- Mo₄S₁₀Ta [Cm], neutral V_S (site 6 of 10), 30-atom cell: rev-vdW-DF2 electronic density of states near the Fermi level (within about 0.4 eV) 0.260 states/eV per atom
- AgScSeSrTe₂ [Cmcm]: PBEsol lowest optical phonon frequency at Γ (imaginary shown as negative) 30.03 cm⁻¹
- HgIn4As4Se [R3m]: HSE06 computed minimum direct band gap 0.277 eV
- Si5C [P2/m], As substituting for Si (site 3 of 5), 1 in 20: r²SCAN substitution energy -0.2 eV
- As₂BaPt₂ [I4/mmm], neutral V_Pt, 25-atom cell: r²SCAN+SOC electronic density of states near the Fermi level (within about 0.4 eV) 0.391 states/eV per atom
- Mg₂NbPd₃ (101) surface [P4/mmm], 11.3 Å film: HSE06 electronic density of states near the Fermi level (within about 0.2 eV) 0.477 states/eV per atom
- ordered YTe₀.₅Se₀.₅ [P6₃/mmc], neutral Te_Se, 32-atom cell, from the pure elements: PET-OMAD-S (machine-learned potential) ΔEf 1.1 eV
- NbO₈Ti₂W [Cmm2], neutral V_Ti (site 2 of 2), 24-atom cell, from the pure elements: PBEsol ΔEf 3.5 eV
- CuScZr₄ [P4/mmm]: OFR2 electronic density of states near the Fermi level (within about 0.2 eV) 1.229 states/eV per atom
- Au₄LaY, (101)-oriented film, about 10 Å thick, with Cu for the outermost Au: r²SCAN work function φ 3.7 eV
- CdMgO₈Zn₆ [P3m1], neutral V_O (site 3 of 4), 32-atom cell: HSE06 computed largest energy gap near the Fermi level 1.766 eV, computed highest occupied to lowest unoccupied eigenvalue gap 1.766 eV
- Ti4O5 [I4/m], Se substituting for O (5-fold site), 1 in 20: SG4 electronic density of states near the Fermi level (within about 0.4 eV) 0.479 states/eV per atom